Simulation summary

Task: estimate the r²SCAN+rVV10 result for Zr5Ge2Bi2 (Cmce).
Answer: plasma frequency ω_p along a 1.94 eV, intraband plasma frequency for b-axis polarisation 2.02 eV, Drude plasma frequency for E ∥ c 1.82 eV and max. eigenvalue of the ω_p tensor 2.02 eV

Q: What does r²SCAN+rVV10 give for HgGeTe (P3m1)?
A: The plasma frequency ω_p along a is 3.39 eV, the intraband plasma frequency for b-axis polarisation is 3.39 eV, the Drude plasma frequency for E ∥ c is 3.97 eV and the max. eigenvalue of the ω_p tensor is 3.97 eV.

Task: estimate the r²SCAN+rVV10 result for Sr2SnBi2 intermetallic (Immm).
Answer: plasma frequency ω_p along a 3.71 eV, intraband plasma frequency for b-axis polarisation 5.49 eV, Drude plasma frequency for E ∥ c 1.97 eV and max. eigenvalue of the ω_p tensor 5.49 eV

Q: What does r²SCAN+rVV10 give for Zr2Co2Zn intermetallic (Immm)?
A: The plasma frequency ω_p along a is 4.07 eV, the intraband plasma frequency for b-axis polarisation is 2.33 eV, the Drude plasma frequency for E ∥ c is 3.02 eV and the max. eigenvalue of the ω_p tensor is 4.07 eV.

Task: estimate the r²SCAN+rVV10 result for the thallium hafnium telluride TlHfTe2 (P-3m1).
Answer: plasma frequency ω_p along a 4.01 eV, intraband plasma frequency for b-axis polarisation 4.01 eV, Drude plasma frequency for E ∥ c 3.19 eV and max. eigenvalue of the ω_p tensor 4.01 eV

Q: What does r²SCAN+rVV10 give for the hafnium tantalum selenide HfTaSe4 (C2/m)?
A: The plasma frequency ω_p along a is 2.03 eV, the intraband plasma frequency for b-axis polarisation is 4.47 eV, the Drude plasma frequency for E ∥ c is 3.92 eV and the max. eigenvalue of the ω_p tensor is 4.47 eV.

Q: What does r²SCAN+rVV10 give for Zr4AsTe5 (P3m1)?
A: The plasma frequency ω_p along a is 3.31 eV, the intraband plasma frequency for b-axis polarisation is 3.31 eV, the Drude plasma frequency for E ∥ c is 0.43 eV and the max. eigenvalue of the ω_p tensor is 3.31 eV.

Q: What does r²SCAN+rVV10 give for the gallium zirconium selenide GaZr4Se8 (R-3m)?
A: The plasma frequency ω_p along a is 2.51 eV, the intraband plasma frequency for b-axis polarisation is 2.51 eV, the Drude plasma frequency for E ∥ c is 0.84 eV and the max. eigenvalue of the ω_p tensor is 2.51 eV.

Task: estimate the r²SCAN+rVV10 result for AgSbTe2 (R-3m).
Answer: plasma frequency ω_p along a 2.78 eV, intraband plasma frequency for b-axis polarisation 2.78 eV, Drude plasma frequency for E ∥ c 2.79 eV and max. eigenvalue of the ω_p tensor 2.79 eV

Task: estimate the r²SCAN+rVV10 result for Sn5SbTe4 (I4/m).
Answer: plasma frequency ω_p along a 3.64 eV, intraband plasma frequency for b-axis polarisation 3.64 eV, Drude plasma frequency for E ∥ c 4.39 eV and max. eigenvalue of the ω_p tensor 4.39 eV

Task: estimate the r²SCAN+rVV10 result for In2Sn3Bi2 intermetallic (Pnnm).
Answer: plasma frequency ω_p along a 4.03 eV, intraband plasma frequency for b-axis polarisation 4.77 eV, Drude plasma frequency for E ∥ c 6.39 eV and max. eigenvalue of the ω_p tensor 6.39 eV

Q: What does r²SCAN+rVV10 give for Rh3Pd2 intermetallic (R-3m)?
A: The plasma frequency ω_p along a is 7.50 eV, the intraband plasma frequency for b-axis polarisation is 7.50 eV, the Drude plasma frequency for E ∥ c is 5.81 eV and the max. eigenvalue of the ω_p tensor is 7.50 eV.